Computed values

| formula | space group | functional | result |
|---|---|---|---|
| rhombohedral Hg3MgCl8 | R-3m | DFT-HSE06 | calculated min. direct gap 3.39 eV; calculated electronic band gap Eg with SOC included 3.36 eV; calculated smallest direct gap including spin–orbit coupling (SOC) 3.36 eV |
| triclinic C16H32N6NiO14 | P-1 | DFT-HSE06 | calculated min. direct gap 4.33 eV |
| orthorhombic NpSr2Se4 | Pbam | r2SCAN+rVV10 | calculated min. direct gap 1.21 eV; calculated electronic band gap Eg with SOC included 1.11 eV |
| monoclinic TiP4O12 | C2/c | DFT-HSE06 | calculated min. direct gap 4.18 eV; calculated electronic band gap Eg with SOC included 4.18 eV |